{"compound": "elemental silicon", "space_group": "Fd-3m, cubic", "system": "Nb on Si's site at the 30° Shockley partial, Burgers vector 1/6⟨112⟩, line along ⟨110⟩, glide plane (111), core structure: glide set, with its core atoms paired along the line, one defect per 15.4 Å of line", "method": "dielectric-dependent r2SCAN hybrid on r2SCAN geometries", "remark": "the same calculation in r2SCAN missed its lab check", "binding energy to the dislocation in charge state 0 (positive = attractive) [eV]": 1.23}
{"compound": "gallium(III) arsenide", "space_group": "F-43m, cubic", "system": "interstitial O at the Ga core of the 90° Shockley partial, Burgers vector 1/6⟨112⟩, line along ⟨110⟩, glide plane (111), core structure: glide set, with the double-period reconstruction, one defect per 16.0 Å of line", "method": "HSE06 on r2SCAN geometries", "remark": "the same calculation in r2SCAN missed its lab check in Si; includes the potential of a charged line, which depends on the cell", "segregation energy from the bulk (charge state 0) to the dislocation core (charge state +2), Fermi level at mid-gap, sign chosen so that positive means attraction [eV]": 1.55}